Simulation summary

Calculations on the (100) face of Ba1 Bi1 In3 [I4mm] (9.8 Å thick film) with DFT-PBEsol (remark: doubtful: the cells may differ in a second way, such as a distortion that only some of them made, so their differences needn't come from the stated change) yield a surface energy per unit area of 0.43 J/m^2.